SrAu2In (space group #194) by r2SCAN+SOC => density of states within about 0.2 eV of the Fermi level 0.429 states/eV per atom
YFeB(100) slab (space group #129), 3.5 Å thick by GGA-PBEsol => density of states within about 0.2 eV of the Fermi level 0.999 states/eV per atom, spin polarisation near the Fermi level 3.67 %, largest spin moment on one atom 0.263 μB
Fe4PtNi (space group Pmmm), (110) surface, 8.3 Å film by HSE06 => density of states within about 0.2 eV of the Fermi level 0.354 states/eV per atom, spin polarisation near the Fermi level -50.39 %, largest spin moment on one atom 3.387 μB
Mn2Fe(001) slab (space group #15), 7.8 Å thick by r2SCAN+rVV10 => density of states within about 0.2 eV of the Fermi level 1.018 states/eV per atom
TiMo (space group #59) by GGA-PBEsol => density of states within about 0.2 eV of the Fermi level 0.975 states/eV per atom
NiTa2Se6 (space group C2/m) by rVV10 => density of states within about 0.2 eV of the Fermi level 0.198 states/eV per atom
CaCoNiGe2(100) slab (space group #119), 7.9 Å thick by r2SCAN+rVV10 => density of states within about 0.2 eV of the Fermi level 0.518 states/eV per atom, spin polarisation near the Fermi level 5.37 %, largest spin moment on one atom 1.396 μB
Sr3Al2Sn2 (space group Immm), (100) surface, 8.9 Å film by rev-vdW-DF2 => density of states within about 0.2 eV of the Fermi level 0.722 states/eV per atom
RuPd2NiGe2(100) slab (space group #137), 5.5 Å thick by GGA-PBEsol => density of states within about 0.2 eV of the Fermi level 0.749 states/eV per atom
Mg6AuGa(100) slab (space group #139), 4.9 Å thick by r2SCAN+D3(BJ) (remark: doubtful) => density of states within about 0.2 eV of the Fermi level 0.338 states/eV per atom
MoCoNi(11-20) slab (space group #156), 5.2 Å thick by GGA-PBEsol => density of states within about 0.2 eV of the Fermi level 1.365 states/eV per atom, spin polarisation near the Fermi level -32.94 %, largest spin moment on one atom 1.393 μB
NiCu2Al2 (space group Cm) by HSE06 => density of states within about 0.2 eV of the Fermi level 0.219 states/eV per atom
YMn2Si2(100) slab (space group #139), 3.8 Å thick by HSE06 => density of states within about 0.2 eV of the Fermi level 0.374 states/eV per atom, largest spin moment on one atom 3.880 μB
D019 WIr3(10-11) slab, 16.1 Å thick by r2SCAN-L => density of states within about 0.2 eV of the Fermi level 0.746 states/eV per atom
TmCo2Ge2(100) slab (space group #139), 3.9 Å thick by GGA-PBEsol (remark: doubtful) => density of states within about 0.2 eV of the Fermi level 2.593 states/eV per atom
TiVZn4 (space group #123) by WC => density of states within about 0.2 eV of the Fermi level 0.574 states/eV per atom
L12 ScRh3(111) slab, 6.7 Å thick by GGA-PBEsol => density of states within about 0.2 eV of the Fermi level 1.273 states/eV per atom
AgCuNiSn (space group Ama2) by SG4 => density of states within about 0.2 eV of the Fermi level 0.404 states/eV per atom
Ti5Ru3 (space group P4/mmm), (110) surface, 6.5 Å film by r2SCAN+SOC => density of states within about 0.2 eV of the Fermi level 0.771 states/eV per atom
Pt3Pd2Zn4(11-20) slab (space group #164), 6.4 Å thick by OFR2 => density of states within about 0.2 eV of the Fermi level 0.361 states/eV per atom
Hf4AuZnN2(11-20) slab (space group #187), 4.8 Å thick by r2SCAN+SOC => density of states within about 0.2 eV of the Fermi level 0.621 states/eV per atom
LaIrAl2(11-20) slab (space group #160), 6.5 Å thick by r²SCAN => density of states within about 0.2 eV of the Fermi level 0.678 states/eV per atom
CoAgCu (space group C2/m), (100) surface, 11.9 Å film by HSE06 => density of states within about 0.2 eV of the Fermi level 0.255 states/eV per atom, spin polarisation near the Fermi level -19.39 %
BaSr3Pd(100) slab (space group #107), 12.1 Å thick by HSE06 => density of states within about 0.2 eV of the Fermi level 0.573 states/eV per atom